Simulation summary

| Crystal | Space group | Case | Theory | Remark | Surface energy [J/m²] |
|---|---|---|---|---|---|
| Ag2S2SnTe(1 0 0) surface | Cmc2_1 | 6.1 Å thick layer | SevenNet-0 (machine-learned potential) | - | 0.11 |
| AlFe3(10-10) surface | P6_3/mmc | 8.8 Å thick layer | PET-OMat-S (machine-learned potential) | - | 1.94 |
| Ag9Cu(1 0 1) surface | P4/m | 10.1 Å thick layer | r2SCAN | - | 1.13 |
| Mg2SSe4Zn3(0 1 0) surface | Imm2 | 8.1 Å thick layer | LDA | doubtful: it includes the strain energy of another functional's geometry | 0.62 |